Computed values

[LAK on r²SCAN geometries] a-InGaZnO₄ (cooling rate 3 K/ps), O atom (bonded to 1 In, 1 Ga and 1 Zn; 3.49 Å from the defect) at an O vacancy holding one H (charge -1; as H on metal; the missing O was bonded to 1 Ga and 2 Zn; nearest metals Ga at 1.8 Å, Zn at 2.0 Å, Zn at 2.7 Å, Ga at 3.0 Å and Ga at 3.3 Å) (remark: such values missed their lab check; a learned potential made the glass; metals trap two of the electrons, and in HSE06 such forms are almost never as stable as charge +1; includes a lasting rearrangement of the glass): ¹⁷O NMR quadrupolar coupling parameter C_Q = 3.98 MHz